{"compound": "amorphous oxide with a metal composition of In:Ga:Zn = 3:1:2", "system": "O vacancy (charge +1; the missing O was bonded to 1 In, 1 Ga and 2 Zn; nearest metals Ga at 1.8 Å, In at 2.0 Å, Zn at 2.6 Å, Zn at 2.8 Å and Zn at 2.9 Å)", "method": "DFT-r2SCAN", "remark": "not checked against measurements; a learned potential made the glass; the structure isn't a minimum in HSE06; this form is never the stable one in HSE06", "standard deviation of the whole ESR pattern from In, Ga and H hyperfine splittings [mT]": 98.1, "standard deviation of the whole ESR pattern from In, Ga and H hyperfine splittings (without the nucleus that adds most) [mT]": 52.7, "participation ratio of the spin (as a share of a cell of about 170 atoms)": 0.052}
{"compound": "iPrOH adsorbed on amorphous SiO2 with 4.1 F per nm²", "system": "0.69 intact molecules per nm²", "method": "r²SCAN+rVV10", "remark": "not checked against measurements; one small patch, and a learned potential made the glass; the surface is metastable, as it has a lower form", "adsorption energy (negative if bound) [eV]": -0.57}
{"compound": "bare TiN(100)", "system": "reaction C4H9S* + H2 → BuSH + H* at a full inhibitor layer of butanethiol (bound by BuSH → C4H9S* + ½ H2; 5.6 per nm²), 1.78 nm² cell", "method": "optB88-vdW//r²SCAN+rVV10", "remark": "r2SCAN+rVV10 missed its lab check on layers' densities and losses; a higher saddle may lie on the way; an unconfirmed saddle", "transition-state energy (relative to the separated reactants) [eV]": 0.71, "largest barrier from a minimum on the path itself [eV]": 0.25}
{"compound": "aqueous equilibrium [SbCl3(OH)]⁻ + Cl⁻ + H⁺ ⇌ [SbCl4(H2O)]⁻", "method": "r²SCAN-D4/SMD//B3LYP-D4 with no outer waters and a literature proton hydration energy", "remark": "not checked against measurements, and ωB97M-V/SMD's mean absolute error on binding constants is 8.1 log units", "log10 of the equilibrium constant at 25 °C": 5.1}
{"compound": "isolated system of one neutral sulfur atom and one neutral rhodium atom", "system": "most stable electronic state found within the spin-unrestricted approach", "method": "scalar-relativistic r²SCAN", "expectation value of S² (1.2 Å apart)": 3.76, "expectation value of S² (1.3 Å apart)": 3.76, "expectation value of S² (1.4 Å apart)": 3.76, "expectation value of S² (1.5 Å apart)": 3.76, "expectation value of S² (1.6 Å apart)": 3.76, "expectation value of S² (1.8 Å apart)": 3.76}
{"compound": "non-crystalline SiO2 with 1 mol of OH per 6 mol of Si (simulation cell Si36O75H6)", "system": "reaction Si-OH + H2 → Si-H + H2O of one molecule with one Si-OH bond, for cleavage of one typical Si–O bond of length 1.61 Å, Si center bound to 4 O, departing O bound to 1 H and 1 Si, Si–O–H angle 127°", "method": "PBE0-D3(BJ) on r²SCAN+rVV10 geometries", "remark": "the glass is a bond-switching model", "theoretical gap of the cell at Γ (before the molecule comes) [eV]": 8.20, "theoretical gap of the cell at Γ (with the molecule beside it, before it reacts) [eV]": 8.25, "theoretical gap of the cell at Γ (at the transition state) [eV]": 6.61, "theoretical gap of the cell at Γ (in the product) [eV]": 8.22}
{"compound": "a bilayer of α-In2Se3-type In2S3 (fourfold side down) in AbBcA BcCaB stacking", "system": "sites lettered from the bottom, anions in capitals", "method": "rev-vdW-DF2", "remark": "not checked against measurements; rough, as the gap is nearly or fully closed; a layer's own planes slip at some shifts, so it may keep its form only by symmetry; sensitive to the choice of valence shells", "interlayer spacing between the facing atomic planes [Å]": 2.873}
{"compound": "GaN (10-10) surface, NH2:Ga = 1:1 and H:N = 1:1 in the top layer, NH2 on Ga and H on N", "system": "reaction N-GaMe2* + NH3 → N-GaMe(NH2)* + CH4 (co-reactant's ligand exchange; following N-H* + GaMe3 → N-GaMe2* + CH4; the grafted Ga is bonded to one N and one NH2 of the surface), periodic surface cell, 0.99 nm²", "method": "RPBE//r²SCAN+rVV10", "remark": "r2SCAN+rVV10 missed its lab check on barriers", "activation barrier (from the adsorbed state) [eV]": 2.03, "transition-state energy (relative to the separated reactants) [eV]": 1.95, "reverse barrier (from the adsorbed products) [eV]": 2.31}
{"compound": "tetragonal PbTiO3", "system": "Zr substituting for Pb", "method": "DFT-r2SCAN", "remark": "the spin is unsure", "unpaired electrons (charge +2)": 0.0, "unpaired electrons (charge +1)": 1}
{"compound": "SiH2(CH3)2 on Cu(111)", "method": "RPBE//rev-vdW-DF2", "remark": "the same calculation in rev-vdW-DF2 missed its lab check", "adsorption energy (negative if bound) [eV]": 0.42, "formation energy (against CH4(g), SiH4(g) and H2(g)) [eV]": 1.07}
{"compound": "SiClCH2CHCH2 adsorbed on Si-terminated IrSi(011) (axes b < a < c)", "method": "rev-vdW-DF2", "net Bader charge on the adsorbate [e]": 0.00, "work function change on adsorption (one adsorbate per 1.57 nm²) [eV]": -0.20, "highest harmonic wavenumber of the adsorbate [cm-1]": 3005}
{"compound": "monolayer WS2 with an adsorbed Au_4 cluster", "system": "best structure from the search, no reaction with the substrate", "method": "r²SCAN+rVV10 in VASP", "remark": "this method missed its lab check", "binding energy per atom against free atoms (positive if bound) [eV]": 2.26}
{"compound": "one Cu atom filling a single Ru vacancy 2.1 Å beneath the Al/Ru-terminated (110) facet of RuAl", "method": "rev-vdW-DF2", "remark": "this method missed its lab check on pure metals", "substitution energy (Cu taken from solid Cu, Ru returned to solid Ru) [eV]": 0.14, "segregation energy (from the like site 4.2 Å deep, negative if this site is favored) [eV]": -0.19}
{"compound": "aqueous cleavage of the Si-H bond of Si(SiH3)3-H (a cluster model of silicon) by HF with acetic acid", "system": "1 M pre-complexed etchant, +3 explicit H2O, direct reaction, no adduct formed", "method": "PBE0-D3(BJ)/SMD//B3LYP-D4", "remark": "this method missed its lab check; the change with temperature is unreliable", "log10 of the Eyring rate per bond in s⁻¹ (80 °C, 1 mol/L of preassociated etchant)": -1.8}
{"compound": "the gas-phase dissociation TaClBr2 → TaClBr + Br", "method": "ωB97M-V//ωB97X-D3(BJ)", "remark": "not checked against measurements; a ground state's spin is unsure", "bond dissociation energy at 0 K [eV]": 4.05}
{"compound": "amorphous Ga2O3", "system": "O atom (bonded to 3 Ga; 2.97 Å from the defect) at interstitial H (charge -1; as a hydroxyl; nearest metals Ga at 2.3 Å, Ga at 2.5 Å, Ga at 2.6 Å, Ga at 2.9 Å and Ga at 3.2 Å)", "method": "HSE06 on r²SCAN geometries", "remark": "such values missed their lab check; a learned potential made the glass; metals trap two of the electrons, and in HSE06 such forms are almost never as stable as charge +1; includes a lasting rearrangement of the glass; the sign means little, as η is near 1", "quadrupole coupling C_Q of ¹⁷O [MHz]": -5.22}